First-principles data

At the LDA level, monoclinic AlAgSiTe2Se2 (#5) (remark: doubtful: it includes the strain energy of another functional's geometry) shows an AgAlSiTe4–AgAlSiSe4 mixing energy (I-4 endmembers as reference) of 13.97 meV per atom.